orthorhombic SnSSe [#26] was studied in r2SCAN meta-GGA (remark: doubtful: it includes the strain energy of another functional's geometry), where its formation energy equals -0.47 eV per atom.
Within DFT (PBEsol), USiS [P4/nmm] is found to have a lattice constant a of 3.711 Å, a lattice constant c of 7.831 Å, a density of 9.180 g/cm³, a mean distance to the nearest neighbour of 2.645 Å, a shortest distance from S to its first shell of neighbours of 2.655 Å and a longest distance from S to its first shell of neighbours of 2.752 Å. In experiments on it, a = 3.767, c = 8.285 Å (tetragonal) and the density is 8.42 g/cm³ (tetragonal, calculated from X-ray cell).
Within DFT (PBEsol), orthorhombic Cu2Ag2EuBaGe4 [#21] (under uniaxial strain of -1% in the [001] direction) is found to have a magnetic moment of 0.68 μB per atom.
Within DFT (PBEsol), tetragonal GaCo8 [#139] is found to have a density of states within about 0.2 eV of the Fermi level of 1.010 states/eV per atom, a spin polarisation near the Fermi level of -60.33 % and a largest spin moment on one atom of 1.457 μB.
Within rVV10, triclinic C3H20Cl2N2O5Pt [#2] (under 1 GPa) is found to have a lowest optical phonon at the zone centre (negative if imaginary) of -138.3 cm⁻¹.
tetragonal Co6MnTi [#123] (+1.5% biaxial strain parallel to (001)) was studied in PBEsol+SOC (remark: doubtful), where its magnetic moment equals 0.28 μB per atom.
Within MACE-MPA-0 (machine-learned potential), orthorhombic AgAuTi2 [#25] is found to have a bulk modulus of 121 GPa.
GaSb was studied in r2SCAN meta-GGA, where its Vickers hardness (empirical estimate) equals 5.136 GPa, its longitudinal speed of sound in a polycrystal equals 4.237 km/s, its transverse speed of sound in a polycrystal equals 2.484 km/s and its elastic Debye temperature equals 267.4 K. When GaSb (F-43m) is measured, the microindentation hardness is 469 kgf/mm², or 4.6 GPa (zinc blende, 20 g load, PMT-3 microhardness tester), the longitudinal speed of sound is 4.26 km/s (298 K), the transverse speed of sound is 2.52 km/s and the Debye temperature is 266 K (zincblende, 300 K).